According to SevenNet-0 (machine-learned potential), a V_Hf× center (site 2 of 2) in Hf₂NbCr₂C₅ (space group R3m, rhombohedral) (pure-element reservoirs, 40-atom supercell) has an E_f of 6.55 eV.

At the DFT-r2SCAN level, a Cᵢ× center in Nb₈Rh (space group I4/mmm, tetragonal) (27-atom host supercell, Rh-rich regime) shows an E_f of -0.48 eV.

According to DFT-PBEsol, a V_Pd× center (4-fold site) in Pd₅S₂ (space group P-1, triclinic) (28-atom host supercell, S-rich regime) has an E_f of 0.09 eV.

According to DFT-HSE06, an Agᵢ× center in AgSnBi (space group R-3m, rhombohedral) (pure-element reservoirs, 24-atom supercell) (remark: doubtful: it includes the strain energy of another functional's geometry) has an E_f of 0.44 eV.

At the r²SCAN+rVV10+SOC level, a neutral Pt vacancy in Hf2V3Pt (space group R-3m) (24-atom cell, from the pure elements) shows an E_f of 5.96 eV.

According to DFT-PBEsol, a neutral Ge-on-Si antisite (site 3 of 5) in VW2GeSi5 (space group I4mm) (36-atom cell, from the pure elements) has an E_f of 0.76 eV.

According to AM05, a V_Se× center (next to 4 Ni) in AuNi₅Se₈ (space group F-43m, cubic) (pure-element reservoirs, 28-atom supercell) (remark: doubtful: it includes the strain energy of another functional's geometry) has an E_f of 1.55 eV.

According to DFT-PBEsol, a V_O× center (site 2 of 3) in Ba₂Ir₃O₈ (space group C2/m, monoclinic) (pure-element reservoirs, 26-atom supercell) has an E_f of 3.02 eV.

At the PET-OMat-S (machine-learned potential) level, a Ge_Co× center in Hf₃Co₄Ge₂Si₂ (space group Immm, orthorhombic) (pure-element reservoirs, 33-atom supercell) shows an E_f of 1.60 eV.

At the rVV10 level, a neutral Ti vacancy (next to 6 Se) in Hf3Ti2S2Se8 (space group P3m1) (45-atom cell, from the pure elements) shows an E_f of 4.56 eV.

At the SevenNet-0 (machine-learned potential) level, a La_Ga× center (12-fold site) in Mg₂La₃Ga₉ (space group C2/m, monoclinic) (pure-element reservoirs, 28-atom supercell) shows an E_f of 0.34 eV.

At the DFT-HSE06 level, a Ni_Cu× center (next to 4 Al, 6 Cu and 2 Ni) in NiCu₅Al₂ (space group P4/mmm, tetragonal) (pure-element reservoirs, 32-atom supercell) (remark: doubtful: it includes the strain energy of another functional's geometry) shows an E_f of -0.26 eV.

According to DFT-PBEsol, an Al_Ag× center in TiAgCuAl (space group P4mm, tetragonal) (pure-element reservoirs, 32-atom supercell) (remark: doubtful) has an E_f of -0.89 eV.

At the DFT (LDA) level, a Sn_Ge× center (site 10 of 10) in SnGe₅ (space group Cm, monoclinic) (36-atom host supercell, Ge-rich regime) (remark: doubtful: it includes the strain energy of another functional's geometry) shows an E_f of -0.25 eV.

At the vdW-DF level, an Yᵢ× center in Y₃Zn₂Si₄ (space group C2/m, monoclinic) (pure-element reservoirs, 27-atom supercell) (remark: doubtful: it includes the strain energy of another functional's geometry) shows an E_f of 4.51 eV.

According to r²SCAN+D3(BJ), a V_O× center (site 2 of 4) in MgCu₂P₂O₈ (space group C2, monoclinic) (pure-element reservoirs, 52-atom supercell) (remark: doubtful: it includes the strain energy of another functional's geometry) has an E_f of 4.17 eV.